Computed values

HSE06 + SOC gives AgGa$_{5}$Te$_{8}$ (space group C2) a undoped Seebeck coefficient (third, 300 K) of -472 μV/K, a undoped Seebeck coefficient (third, 600 K) of -251 μV/K and a undoped Seebeck coefficient (third, 900 K) of -178 μV/K.